CuAlI4 (copper aluminum iodide) in P-42c by PBE -> volume 39 Å³ per atom
La3N2Br3 in C2/m by HSE06 -> formation energy -1.9 eV per atom